At the DFT-PBE level, a neutral missing P atom (v(P)) in CuSrP (space group P63/mmc, #194) (24-atom cell) shows a D(E) averaged from about 0.4 eV below to about 0.4 eV above E_F of 0.261 states/eV per atom. At the BLYP level, Fe substituting for W in W2B (space group I4/mcm) (under -2% of biaxial strain in the (001) plane, 1 in 16) shows a D(E) averaged from about 0.4 eV below to about 0.4 eV above E_F of 0.553 states/eV per atom, a spin polarization around the Fermi energy of -7.77 %, a total spin moment m_s of the cell of 1.208 Bohr magnetons and a largest local magnetic moment (spin contribution) of 1.248 Bohr magnetons. According to DFT-PBE, a substitutional Sb impurity at the In site (Sb(In)) in In3La (space group Pm-3m, #221) (8.33% Sb) has a D(E) averaged from about 0.4 eV below to about 0.4 eV above E_F of 0.521 states/eV per atom. At the DFT-PBEsol level, Mn substituting for Fe (site 4 of 6) in Fe9CoPt2 (space group P2/m) (11.1% Mn) shows a D(E) averaged from about 0.4 eV below to about 0.4 eV above E_F of 0.838 states/eV per atom, a spin polarization around the Fermi energy of -22.53 %, a total spin moment m_s of the cell of 27.01 Bohr magnetons and a largest local magnetic moment (spin contribution) of 2.980 Bohr magnetons. At the r2SCAN+rVV10 level, a neutral Mo vacancy in alpha-MoB2 (space group P6/mmm) (24-atom cell) shows a D(E) averaged from about 0.4 eV below to about 0.4 eV above E_F of 0.437 states/eV per atom. At the DFT-r2SCAN level, a neutral V-on-W antisite in VWGe2Si2 (space group Amm2) (36-atom cell) shows a D(E) averaged from about 0.4 eV below to about 0.4 eV above E_F of 0.341 states/eV per atom. According to DFT (LDA), WHf3Si8 (space group Amm2, #38) has a D(E) averaged from about 0.4 eV below to about 0.4 eV above E_F of 0.404 states/eV per atom. According to DFT-r2SCAN, vacancy-ordered double perovskite WRb2Cl6 (remark: doubtful: the average over energy may be far from the value at the Fermi level itself, and can even change the other way) has a D(E) averaged from about 0.4 eV below to about 0.4 eV above E_F of 0.778 states/eV per atom. According to DFT-PBEsol, a substitutional Ge impurity at the Si site (Ge(Si)) in HgSiN2 (space group R3m, #160) (1 in 7) (remark: doubtful: the average over energy may be far from the value at the Fermi level itself, and can even change the other way) has a D(E) averaged from about 0.4 eV below to about 0.4 eV above E_F of 0.113 states/eV per atom. At the DFT (LDA) level, Zr2Hf3S5Te5 (space group P3m1, #156) shows a D(E) averaged from about 0.4 eV below to about 0.4 eV above E_F of 0.268 states/eV per atom. According to DFT-PBE, a substitutional Cd impurity at the Al site (Cd(Al)) (site 3 of 3) in Al6TaTi (space group Cmmm, #65) (under +1.5% of biaxial strain in the (001) plane ({110} on the underlying tetragonal axes), 1 in 24) has a D(E) averaged from about 0.4 eV below to about 0.4 eV above E_F of 0.349 states/eV per atom. According to r2SCAN+rVV10, a neutral missing Ca atom (v(Ca)) in CuCaP (space group P63/mmc, #194) (24-atom cell) has a D(E) averaged from about 0.4 eV below to about 0.4 eV above E_F of 0.201 states/eV per atom.